With r²SCAN shifted to the HSE06 gap, we obtain for CsK2HgF6 (P21/c) a refractive index at 589 nm (at 54° from c) of 1.62, a refractive index at 589 nm (along b) of 1.69 and a refractive index at 589 nm (at 21° from a) of 1.77.

With DFT (r2SCAN), we obtain for trigonal Sc₃PtCu₂ (P3̄m1, #164) a mean interband ε2 from 800 to 2500 nm of 28.

With DFT (r2SCAN), we obtain for TiCoNiCu (F-43m) a nearest neighbours (Co–Cu) of 2.49 Å, a nearest neighbours (Ti–Co) of 2.49 Å and a nearest neighbours (Ti–Ni) of 2.49 Å.

Calculations on Mg2Hf3Pt3 (P63/mcm) with DFT (r2SCAN) yield a plasma frequency of 3.32 eV, a rms Fermi velocity of 3.87 ×10⁵ m/s, a resistivity times mean free path of 17.9 ×10⁻¹⁶ Ω m², a lowest plasma frequency of 3.26 eV, a highest plasma frequency of 3.44 eV and a resistivity times mean free path along best axis of 15.8 ×10⁻¹⁶ Ω m².

With DFT (r2SCAN), we obtain for Au2GeP2 (C2/m) a nearest neighbours (P–P) of 2.20 Å, a nearest neighbours (Au–P) of 2.35 Å and a nearest neighbours (Ge–P) of 2.37 Å.

With DFT (r2SCAN), we obtain for monoclinic Ti₄Nb₂C₃S₃ (C2/c, #15) a shear modulus of 135 GPa, a Young's modulus of 328 GPa, a Poisson ratio of 0.22, a density of 5.46 g/cm³, a hydrostatic bulk modulus of 193 GPa and a universal anisotropy index of 0.05.

Calculations on tetragonal Pu₂Pt₂Sn (P4/mbm, #127) with DFT (r2SCAN) yield a net moment of 0.0 μB per atom.

Calculations on YCuPb (P63mc) with hybrid DFT (HSE06) yield a calculated band gap of 0.0 eV.